Calculated properties

[r2SCAN] Sc6ZrIn5 in Immm: mean Bader charge (Sc) = 1.27 e, mean Bader charge (Zr) = -0.18 e, mean Bader charge (In) = -1.49 e